Computed values

| crystal | case | theory | mean bond length ⟨d(Fe–P)⟩ [angstrom] | mean bond length ⟨d(Fe–C)⟩ [angstrom] | minimum intermolecular H–H distance [angstrom] | shortest intermolecular P···H distance [angstrom] | minimum intermolecular C–C distance [angstrom] |
|---|---|---|---|---|---|---|---|
| solid Fe(C5H4tBu)(P5) | molecular crystal, space group Pnma, 12 formula units per primitive cell | rev-vdW-DF2 | 2.366 | 2.082 | 2.16 | 2.88 | 3.32 |